Simulation summary

## cubic Mg2NiCu [Fm-3m]
r²SCAN results
average volume per atom: 14 Å³ per atom

## monoclinic Ba2HgO2Br2 [C2/m], (010) slab, 8.5 Å thick
HSE results
γ_surf: 0.4 J/m^2

## rhombohedral In4Bi3SbO8 [R-3m]
SevenNet-0 (machine-learned potential) results
E_form: -1.2 eV/atom

## trigonal MgScGa [P31m], Si atom occupying a Ga lattice site (next to 6 Mg and 3 Sc), 1 of 9 replaced
GGA-PBEsol results
density of electronic states g(E) within roughly 0.4 eV on either side of the Fermi level: 0.549 states/eV per atom

## monoclinic Ta3W12Mo [C2/m], Bi atom occupying a W lattice site (site 5 of 6), 1 of 36 replaced
MACE-MPA-0 (machine-learned potential) results
energy of substitution: 3.1 eV

## tetragonal BaTiNiAs2 [I-4m2], neutral vacant As site, relative to the pure elements, supercell of 25 atoms
MACE-MPA-0 (machine-learned potential) results
formation energy E_f: 3.0 eV

## Pd4Au5 [I4/mmm], (100) surface, 8.5 Å film
r²SCAN results
density of electronic states g(E) within roughly 0.2 eV on either side of the Fermi level: 0.749 states/eV per atom

## orthorhombic MgW2O6 [Pmn2_1], Sr atom occupying a Mg lattice site, 1 of 4 replaced
HSE results
density of electronic states g(E) within roughly 0.4 eV on either side of the Fermi level: 0.226 states/eV per atom